First-principles data

Task: estimate the BEEF-vdW result for ordered Cu2Zn0.5Hg0.5GeSe3Te (#38) (remark: doubtful: it includes the strain energy of another functional's geometry).
Answer: E_form -0.21 eV/atom

Task: estimate the MACE-MPA-0 (machine-learned potential) result for AuRhO2 (#194).
Answer: E_form -0.61 eV/atom

Q: What does DFT-PBEsol give for Pt3Au (P4/mmm)?
A: The E_form is 0.04 eV/atom.

Q: What does DFT-HSE06 give for CuCoSnSe4 (#74)?
A: The E_form is -0.39 eV/atom.

Task: estimate the r2SCAN+SOC result for HfNb2Sb (#63) (remark: doubtful: it includes the strain energy of another functional's geometry).
Answer: E_form -0.34 eV/atom

Q: What does DFT-PBEsol give for TaMo2C (#194)?
A: The E_form is -0.06 eV/atom.

Task: estimate the r2SCAN+rVV10 result for a 2D slab of W2SnS5Te (#8) (1 ML).
Answer: E_form -0.45 eV/atom

Task: estimate the SevenNet-0 (machine-learned potential) result for TlFeBr4 (#52) (remark: not the ground state).
Answer: E_form -0.80 eV/atom

Q: What does DFT-PBEsol give for Cs4TlCl5 (#79)?
A: The E_form is -1.81 eV/atom.

Q: What does r2SCAN-L give for Na4AgI5 (#166) (remark: doubtful: it includes the strain energy of another functional's geometry)?
A: The E_form is -1.31 eV/atom.

Task: estimate the DFT-HSE06 result for Cd3Hg2SeTe4 (R3m).
Answer: E_form -0.49 eV/atom

Q: What does DFT-PBEsol give for orthorhombic TiNiSi?
A: The E_form is -0.91 eV/atom.

Q: What does DFT-PBEsol give for PdTeI (#131)?
A: The E_form is -0.43 eV/atom.

Task: estimate the PET-OMat-S (machine-learned potential) result for Pt3PdNi2Si6 (Pmm2).
Answer: E_form -0.50 eV/atom

Task: estimate the DFT-HSE06 result for Ag8Sn (#139) (remark: doubtful: it includes the strain energy of another functional's geometry).
Answer: E_form -0.01 eV/atom

Q: What does DFT-PBEsol give for CrCo2 (Cmcm)?
A: The E_form is -0.02 eV/atom.

Task: estimate the r2SCAN+rVV10 result for Y4Ge2N (I4/mmm).
Answer: E_form -1.20 eV/atom

Measurements on La2O3 (A-type hexagonal, P-3m1) find a formation enthalpy of -1793.7 kJ/mol.
Task: estimate the PBEsol+D3(BJ) result for lanthana (#167) (remark: doubtful: it includes the strain energy of another functional's geometry).
Answer: E_form -3.53 eV/atom

Task: estimate the rVV10 result for TaV3O10 (P-4m2).
Answer: E_form -2.51 eV/atom

Q: What does DFT-PBEsol give for ordered Ta0.5Nb0.5AlF5 (#12) (remark: doubtful: it relaxed to a cell whose proportions differ from the given one's by over 8%)?
A: The E_form is -2.48 eV/atom.

Task: estimate the DFT-PBEsol result for V2Pd (#129).
Answer: E_form -0.19 eV/atom

Task: estimate the DFT-HSE06 result for Sc3Pd2Cu (P4/mmm) (remark: doubtful: it includes the strain energy of another functional's geometry).
Answer: E_form -0.80 eV/atom

Task: estimate the DFT-r2SCAN result for Zn4Ga6AlIn5 (C2/m).
Answer: E_form 0.15 eV/atom

Task: estimate the DFT-PBEsol result for Al5GaP4As2 (#8).
Answer: E_form -0.50 eV/atom